Computed values

LDA predicts that BaLiSb₂Sc (space group I4̄m2) (remark: doubtful: the gap is so narrow that the bands may be crossed or inverted) has a calculated bandgap of 0.06 eV.
MACE-MPA-0 (machine-learned potential) predicts that Al₆O₁₂Sr₄Te (space group I4̄3m) has a volume per atom of 18.6 Å³/atom.